Simulation summary

Q: What does r²SCAN give for Mg2 O8 Ti3 (space group P6_3mc)?
A: The E_hull is 48 meV atom⁻¹, the crystal binding energy relative to isolated atoms is 6.31 eV/atom and the mass per unit volume is 3.76 g/cc.